Computed values

Compound & Space group & Case & Functional & Remark & Result \\
\hline
hexagonal Mn$_3$Sn(0001) slab & P6$_3$/mmc, no. 194 & 4.2 Å film & PBEsol & doubtful & near-E$_F$ spin polarization 13.38 %; maximum site-projected spin moment 2.685 μB \\
orthorhombic VW$_2$NbS$_8$ & Pmm2, no. 25 & - & revTPSS & doubtful & near-E$_F$ spin polarization -5.85 %; maximum site-projected spin moment 0.315 μB \\
cubic nickel oxide (NiO) & Fm$\bar{3}$m, no. 225 & substitutional Al on the Ni site, 12.5% Al & PBEsol & not the ground state; doubtful & near-E$_F$ spin polarization -6.04 %; total spin moment per cell 2.463 μB; maximum site-projected spin moment 0.350 μB \\
Fe2CoPd & P4/mmm & (110) surface, 3.8 Å film & PBEsol & doubtful & near-E$_F$ spin polarization -59.48 % \\
CoAuCuIn & F-43m & Al substituting for Au, 25% Al & PBE & doubtful & near-E$_F$ spin polarization -27.97 %; maximum site-projected spin moment 0.481 μB \\
cubic TiCo$_2$Mn(110) slab & Fm$\bar{3}$m, no. 225 & 6.0 Å film & LDA & doubtful & near-E$_F$ spin polarization 16.25 % \\
cubic MnCoNi$_2$ & F$\bar{4}$3m, no. 216 & - & PBEsol & - & near-E$_F$ spin polarization -51.28 %; maximum site-projected spin moment 2.898 μB \\
tetragonal CeAgSb$_2$(100) slab & P4/nmm, no. 129 & 6.5 Å film & PBEsol & doubtful & near-E$_F$ spin polarization 53.86 % \\
tetragonal DyMn$_2$Si$_2$(100) slab & I4/mmm, no. 139 & 3.9 Å film & PBEsol & - & near-E$_F$ spin polarization -64.88 %; maximum site-projected spin moment 4.640 μB \\
Cu4SeSO10 & Cm, No. 8 & - & PBE & - & near-E$_F$ spin polarization -21.67 %; maximum site-projected spin moment 0.387 μB; formation energy referenced to the C2/m phases of Cu$_2$SO$_5$ and Cu$_2$SeO$_5$ 0.982 meV per atom \\
HfZr2VSe8 & C2/m & sheet, 2 layers & PBE+D3(BJ) & - & near-E$_F$ spin polarization 81.30 % \\
FeCl2 & P42/mnm & (100) surface, 11.9 Å film & PBE & not the ground state & near-E$_F$ spin polarization -100 %; maximum site-projected spin moment 3.421 μB \\
antifluorite potassium hexabromoosmate & - & - & r2SCAN & - & near-E$_F$ spin polarization -99.22 %; maximum site-projected spin moment 1.520 μB \\
tetragonal Rb$_4$FeSbCl$_{12}$ & P4/mmm, no. 123 & neutral Cl vacancy (site 2 of 4), 36-atom cell & PBE & doubtful & near-E$_F$ spin polarization 28.47 % \\
L12 PtFe$_3$(111) slab & Pm$\bar{3}$m, no. 221 & 8.6 Å film & PBEsol & - & near-E$_F$ spin polarization -78.16 %; maximum site-projected spin moment 2.917 μB \\
trigonal CrPtTe$_2$(11$\bar{2}$0) slab & P$\bar{3}$m1, no. 164 & 4.2 Å film & LDA & doubtful & near-E$_F$ spin polarization 22.61 % \\
monoclinic Li$_3$Cu$_2$O$_4$ & C2/m, no. 12 & substitutional Ni on the Cu site, 16.7% Ni & PBE & doubtful & near-E$_F$ spin polarization 19.77 %; total spin moment per cell 2.225 μB \\
rhombohedral K$_4$PtNi(11$\bar{2}$0) slab & R$\bar{3}$m, no. 166 & 8.0 Å film & PBEsol & doubtful: the smearing may have much effect on the result & near-E$_F$ spin polarization -65.54 %; maximum site-projected spin moment 0.364 μB \\
manganese dioxide (MnO$_2$) & - & (100) film, about 9 Å thick, with Se for the outermost O & LDA & - & near-E$_F$ spin polarization -19.63 %; maximum site-projected spin moment 2.290 μB \\
half-Heusler MnPtSb & - & - & PBEsol & doubtful: the average over energy may be far from the value at the Fermi level itself, and can even change the other way & near-E$_F$ spin polarization 74.74 % \\
orthorhombic MgCu$_2$O$_3$(010) slab & Pmmn, no. 59 & 4.8 Å film & PBE & doubtful & near-E$_F$ spin polarization -33.30 % \\
full-Heusler Co$_2$FeAl & - & - & PBE & doubtful: the average over energy may be far from the value at the Fermi level itself, and can even change the other way & near-E$_F$ spin polarization 3.54 % \\
NiFe & - & (110) film, about 10 Å thick & PBE & doubtful & near-E$_F$ spin polarization -58.82 % \\
CrSn$_2$ & - & (0001) film, about 7 Å thick, with W for the outermost Cr & PBE & - & near-E$_F$ spin polarization -12.35 %; maximum site-projected spin moment 3.422 μB \\
L11 NiCu & - & - & TPSS & doubtful & near-E$_F$ spin polarization -20.22 %; maximum site-projected spin moment 0.215 μB \\
Ni3Fe & I4/mmm & Mo substituting for Fe, 1 in 8 & PBEsol & - & near-E$_F$ spin polarization -40.38 % \\
tetragonal LiLaVO$_4$(100) slab & P4/nmm, no. 129 & 7.6 Å film & r2SCAN & doubtful: differences from other cells or methods may come from unequal k-meshes, smearings or other settings & near-E$_F$ spin polarization 100 % \\
orthorhombic cerium tritelluride (CeTe$_3$) & Cmcm, no. 63 & sheet, 1 layer & rev-vdW-DF2 & - & near-E$_F$ spin polarization 82.01 %; maximum site-projected spin moment 0.618 μB \\
monoclinic Fe$_3$Ni$_2$(110) slab & C2/m, no. 12 & 3.8 Å film & PBEsol & doubtful & near-E$_F$ spin polarization -65.95 % \\
MgTiCu2 & P4/mmm & (110) surface, 8.8 Å film & PBE & doubtful & near-E$_F$ spin polarization 7.20 % \\
cubic MoMn$_2$Si & Fm$\bar{3}$m, no. 225 & neutral Si vacancy, 32-atom cell & rev-vdW-DF2 & doubtful: the average over energy may be far from the value at the Fermi level itself, and can even change the other way & near-E$_F$ spin polarization -29.40 % \\
trigonal EuZn$_2$PAs(11$\bar{2}$0) slab & P3m1, no. 156 & 6.1 Å film & PBEsol & - & near-E$_F$ spin polarization 96.87 %; maximum site-projected spin moment 6.631 μB \\